Crystal, System, Theory, Remark, Core-level O 1s binding-energy shift (relative to its element's mean in the defect-free film) [eV]
am-In2O3, "O atom (neighbours In at 2.15 Å (which has 5 O), In at 2.16 Å (6 O), In at 2.31 Å (6 O), In at 2.37 Å (5 O); 2.53 Å from the defect) at interstitial H (charge -1; as H on metal; nearest metals In at 1.9 Å, In at 2.0 Å, In at 2.9 Å, In at 3.0 Å and In at 3.2 Å)", r²SCAN ΔSCF, "not checked against measurements; a learned potential made the glass; usually not the lowest form at this charge; without the cell's charged background, about 0.2 eV higher per unit of positive charge", -0.58